Calculated properties

When ErPd2In [Fm-3m] is calculated with WC, the magnetic moment per atom is 0.65 μB/atom. We ran HISS on the (110) surface of ScInMnSe3 [Cmcm] (11.1 Å film) (remark: not the ground state) and found that its magnetic moment per atom is 0.83 μB/atom. We ran r²SCAN+rVV10 on MnNi4Si5Ge [Cm] and found that its magnetic moment per atom is 0.38 μB/atom. When a Co4Ni3(100) slab [Immm] (t_film = 3.6 Å) is calculated with vdW-DF-cx, the magnetic moment per atom is 1.33 μB/atom. When MnZnF4 [P21/c] is calculated with PBEsol+SOC (remark: not the ground state), the magnetic moment per atom is 0.83 μB/atom. We ran DFT-PBEsol on the (010) surface of Fe5Si [Cmmm] (11.8 Å film) and found that its magnetic moment per atom is 1.51 μB/atom. We ran DFT-PBEsol on a Fe3B4(010) slab [Immm] (t_film = 7.4 Å) and found that its magnetic moment per atom is 0.51 μB/atom. We ran r²SCAN+rVV10 on Co3Si [Cmcm] and found that its magnetic moment per atom is 0.85 μB/atom. In experiments on MnPt3 (Pm-3m), the saturation moment per atom is 1.03 μB (Cu3Au type, 77 K). When L12 MnPt3 [Pm-3m] is calculated with LDA (VWN), the magnetic moment per atom is 1.03 μB/atom. When a CrMn2Si(110) slab [Fm-3m] (t_film = 3.9 Å) is calculated with DFT-r2SCAN (remark: doubtful), the magnetic moment per atom is 0.73 μB/atom. When a Nb4VMn5(110) slab [P4/mmm] (t_film = 8.5 Å) is calculated with DFT-r2SCAN (remark: doubtful), the magnetic moment per atom is 0.54 μB/atom. When a sheet of VSe2 [R3m] (1 layer) is calculated with r²SCAN+D3(BJ), the magnetic moment per atom is 0.33 μB/atom. When a Fe3S(100) slab [I-4] (t_film = 8.9 Å) is calculated with DFT-HSE06, the magnetic moment per atom is 2.14 μB/atom. We ran BEEF-vdW on DyCd2 [P6/mmm] and found that its magnetic moment per atom is 1.54 μB/atom. When a Fe4Pd4Ni(001) slab [I4/mmm] (t_film = 7.2 Å) is calculated with HISS, the magnetic moment per atom is 1.71 μB/atom. When a (111) surface slab of TaRh3 (around 11 angstroms thick, outermost rhodium swapped out for cobalt) is calculated with DFT-r2SCAN, the magnetic moment per atom is 0.43 μB/atom. We ran OFR2 on HoTlS2 [R-3m] (remark: not the ground state) and found that its magnetic moment per atom is 1.00 μB/atom. We ran DFT-PBEsol on GdVO4 [I41/amd] and found that its magnetic moment per atom is 1.17 μB/atom. When a Mg2CuAs2O8(001) slab [P-1] (t_film = 6.2 Å) is calculated with HISS, the magnetic moment per atom is 0.08 μB/atom. When a Cs2NaCrF6(110) slab [Fm-3m] (t_film = 6.1 Å) is calculated with HSEsol, the magnetic moment per atom is 0.30 μB/atom. When Ca3FeO [Pm-3m] is calculated with DFT-PBEsol, the magnetic moment per atom is 0.46 μB/atom. When Co5Ge3 [P63/mcm] is calculated with DFT-HSE06, the magnetic moment per atom is 0.87 μB/atom. We ran rev-vdW-DF2+SOC on a two-dimensional structure of PuOI [P4/nmm] (1L) and found that its magnetic moment per atom is 1.55 μB/atom. We ran DFT-PBEsol on the (10-10) surface of K2AgVCl6 [P-3m1] (5.9 Å film) and found that its magnetic moment per atom is 0.20 μB/atom.